aqueous cleavage of the B-O bond of B(OH)2-OSi(OH)3 (a cluster model of borosilicate glass) by HO2⁻ (keeping its O-O bond), with 3 extra explicit water molecules and 1 M etchant, via an associative route by LC-ωPBE-D3(BJ)/SMD//B3LYP-D4 (remark: this method missed its lab check; the change with temperature is unreliable) -> log10(k<sub>Eyring</sub>/s⁻¹) per bond at 80 °C with 1 mol/L etchant 5.2